DFT results

DFT-PBE run on ZrTi2Si3O12 (P1) finished: energy of mixing from TiSiO4 and ZrSiO4 in the P2 structure = -1.636 meV/atom